Calculated properties

Task: estimate the PBEsol, harmonic result for Ga2Y (P6/mmm) (element: Ga).
Answer: lowest Γ-point optical phonon frequency (PBEsol, negative if imaginary) 37 1/cm, PBEsol maximum zone-center phonon frequency without the nonanalytic term 274 1/cm, lowest phonon frequency at cell-doubling q-points (PBEsol, negative if imaginary) 41 1/cm, most negative imaginary-mode wavenumber calculated with the PBEsol functional (0 if none) 0 1/cm, maximum phonon frequency (PBEsol) 283 1/cm and mean vibrational frequency calculated with the PBEsol functional 147 1/cm